We ran HSE06 on bromine substituting for arsenic in zinc blende GaAs (charge state +2) and found that its on-site force constant of Br (in any direction) is 2.7 eV/Å².